We ran GGA-PBEsol on LaMgGe2 in P4/mmm, no. 123 and found that its cell volume per atom is 22.2 Å3/atom. We ran PBEsol+D3 on Mg3Zn5S8 in P3m1 (remark: doubtful: it includes the strain energy of another functional's geometry) and found that its formation energy per atom is -1.09 eV atom⁻¹. We ran DFT-LDA on Nb2Ti in P63/mmc, no. 194 (remark: doubtful: the cell and its end members may not have kept one structure) and found that its mixing energy relative to Ti and Nb in the P6/mmm structure is -2.231 meV/atom. When H2HgF4 in C2/m is calculated with HSE06+D3, the cell volume per atom is 11.9 Å3/atom. When IrWTa2 in Fm-3m, no. 225 is calculated with rSCAN, the density of states within about 0.2 eV of the Fermi energy is 0.646 states/eV per atom and the average Fermi velocity is 4.718 10⁵ m/s. When PbSi3CGe3 in Pmm2, no. 25 (+3.6% biaxial strain in the (100) plane) is calculated with GGA-PBEsol, the calculated bandgap energy is 0.00 eV. We ran GGA-PBEsol on GaTi6N in R-3, no. 148 and found that its calculated bandgap energy is 0.00 eV. When SnRuZr in P-62m, no. 189 is calculated with optB86b-vdW, the density of states within about 0.2 eV of the Fermi energy is 0.610 states/eV per atom. When ZrS in P4/nmm, no. 129 is calculated with r²SCAN, the lattice parameter a is 3.600 Å, the cell length c is 5.555 Å, the mass per unit volume is 5.687 g cm⁻³, the mean NN distance is 2.622 Å, the min. Zr–1NN distance is 2.622 Å and the maximum first-shell bond length around zirconium is 2.866 Å. In experiments on it, a = 3.55, c = 6.31 Å (tetragonal). We ran HSE on V2TiS4Se2 in P-3m1, no. 164 (on the lattice of TiSn2S4Se2) and found that its net spin moment is 0.25 Bohr magnetons per atom. When GaPtCaBa in R3m, no. 160 is calculated with GGA-PBEsol, the ρλ perpendicular to the c-axis is 15.80 10⁻¹⁶ Ω m², the ρλ product along [001] is 29.70 10⁻¹⁶ Ω m², the isotropic Poisson ratio (VRH) is 0.316, the v_L (polycrystal) is 2.480 km s⁻¹, the polycrystalline transverse sound velocity is 1.285 km s⁻¹ and the θ_D^el is 135.1 K. We ran HSE on B2 AlCo in Pm-3m, no. 221 (+1.5% shear strain between [001] and [110]) and found that its softest optical mode frequency at q = 0 (negative if unstable) is 330.3 cm^-1. When AgSr2O2Cl in R-3m, no. 166 is calculated with WC (remark: doubtful), the direction-averaged hole mass m_h (harmonic mean) is 5.259 m_0. We ran vdW-DF3-opt2 on Sr6ZrO8 in Fm-3m (+1.5% uniaxial strain along [111]) and found that its calculated direct gap E_g,dir is 3.714 eV. We ran PET-OMAD-S (machine-learned potential) on KNaH4N2 in Pm and found that its cell volume per atom is 11.8 Å3/atom. We ran GGA-PBEsol on Cu4Ni2Y in I4/mmm, no. 139 and found that its formation energy per atom is -0.17 eV atom⁻¹.